Computed values

At the r2SCAN level, PdY5Se4 (space group C2/m) shows an elastic constant C46 of -12.4 GPa.
According to r2SCAN, cubic AlKO2 has an elastic constant C11 of 120 GPa, an elastic constant C12 of 89.2 GPa and an elastic constant C44 of 76.8 GPa.